- Ba2Sr6Ca in C2/m, monoclinic: MACE-MPA-0 (machine-learned potential) E_form 0.0 eV/atom
- α-sodium trioxovanadate(V), (110)-oriented surface, 13.8 Å film: WC (remark: doubtful: it includes the strain energy of another functional's geometry) surface formation energy 0.3 J/m²
- (100) Ti2VO6 surface in Pnnm, orthorhombic, 7.0 Å film: HSE06 hybrid DFT ionization potential (IP) 7.1 eV
- BaNi3 in R-3m, (11-20) surface, 6.1 Å film: HISS (remark: doubtful) work function φ 2.7 eV